{"formula": "Cu2CoI4", "sg": "Fmm2", "case": "under biaxial strain of +0.75% in the (001) plane", "xc": "DFT (r2SCAN)", "lattice constant a [Å]": 8.620, "lattice constant b [Å]": 8.623, "lattice constant c [Å]": 11.68, "density [g/cm³]": 5.306, "mean distance to the nearest neighbour [Å]": 2.595, "shortest distance from Cu to its first shell of neighbours [Å]": 2.608}
{"formula": "Ti2ReSSe5", "sg": "Cm", "case": "in the unit cell of Mo2ReSSe5", "xc": "OFR2", "density of states within about 0.2 eV of the Fermi level [states/eV per atom]": 0.745}